Calculated properties

magnesium cadmium mercury selenide (MgCd₂HgSe₄) [I4̄2m, No. 121] by DFT-r2SCAN -> lowest zone-center optical phonon frequency (negative if imaginary) 33.77 1/cm, mean phonon thermal conductivity κph at a temperature of 300 K 1.971 W/m-K, lattice thermal conductivity perpendicular to the c axis at 300 K 2.020 W/m-K, κl,avg (300 K, no isotope scattering) 1.984 W/m-K
Ca3PCl3 [Pm], on the lattice of Cd3PCl3 by DFT-PBEsol -> lowest zone-center optical phonon frequency (negative if imaginary) 14.50 1/cm, ε∞ (isotropic average) 3.689, polarization-averaged long-wavelength refractive index 1.921
calcium aluminum carbide (CaAl₂C₂) [P3̄m1, No. 164] by DFT-PBEsol -> lowest zone-center optical phonon frequency (negative if imaginary) 201.9 1/cm, mean phonon thermal conductivity κph at a temperature of 300 K 27.17 W/m-K, lattice thermal conductivity perpendicular to the c axis at 300 K 31.63 W/m-K, lattice thermal conductivity κL along c at 300 K 18.24 W/m-K, κl,avg (300 K, no isotope scattering) 27.90 W/m-K, ε∞ (isotropic average) 9.123
manganese silicide (MnSi₂) [P6₄22, No. 181], at the lattice parameters of VSi₂ by DFT-PBEsol -> lowest zone-center optical phonon frequency (negative if imaginary) 135.3 1/cm
TaWSe2Te2 [P3m1], +1% biaxial strain in the (0001) plane, other dimensions held by rVV10 -> lowest zone-center optical phonon frequency (negative if imaginary) 17.26 1/cm
potassium yttrium bismuth telluride (K₂YBiTe₄) [P2/m, No. 10] by DFT-r2SCAN -> lowest zone-center optical phonon frequency (negative if imaginary) 40.00 1/cm, ε∞ (isotropic average) 7.545, polarization-averaged long-wavelength refractive index 2.747
Zr-Cu-Ag compound Zr₄CuAg [P4/mmm, No. 123] by DFT-PBEsol -> lowest zone-center optical phonon frequency (negative if imaginary) 79.76 1/cm
LaFClI [R3m, No. 160], +0.75% biaxial strain parallel to (0001) by rVV10 -> lowest zone-center optical phonon frequency (negative if imaginary) 76.10 1/cm
rock-salt InN [Fm-3m], -0.8% biaxial strain in the (110) plane by DFT-r2SCAN -> lowest zone-center optical phonon frequency (negative if imaginary) 285.2 1/cm
AgGeP [R3m, No. 160], at the lattice parameters of AuGeP by PET-OMAD-S (machine-learned potential) -> lowest zone-center optical phonon frequency (negative if imaginary) 41.87 1/cm
Sb2O5 [Fdd2], -2% biaxial strain in the (001) plane by DFT-r2SCAN -> lowest zone-center optical phonon frequency (negative if imaginary) 82.83 1/cm, ε∞ (isotropic average) 3.849, polarization-averaged long-wavelength refractive index 1.962 [lab value: unstrained Sb2O5 (C2/c): refractive index = 2 (at 589 nm)]
Zr-Ag-Au-In compound Zr₈AgAuIn₂ [C2/m, No. 12], +1% biaxial strain parallel to (001) by PET-MAD-S 1.6 (machine-learned potential) (remark: doubtful: it relaxed to a cell whose proportions differ from the given one's by over 8%) -> lowest zone-center optical phonon frequency (negative if imaginary) 55.87 1/cm
Li₅PS [P4/mmm, No. 123] by vdW-DF-cx -> lowest zone-center optical phonon frequency (negative if imaginary) 179.2 1/cm
Ga₅Sb₃N₆As₂ [P3m1, No. 156], at the lattice parameters of Ga₅Al₃N₆As₂ by DFT-r2SCAN -> lowest zone-center optical phonon frequency (negative if imaginary) -45.40 1/cm
SbTe₅ [P2/m, No. 10], under biaxial strain of +3% in the (001) plane, other dimensions fixed by PET-OMAD-S (machine-learned potential) -> lowest zone-center optical phonon frequency (negative if imaginary) -27.06 1/cm
Mg3Mn3Se4Te2 [P3m1] by DFT-PBEsol (remark: not the ground state) -> lowest zone-center optical phonon frequency (negative if imaginary) 20.94 1/cm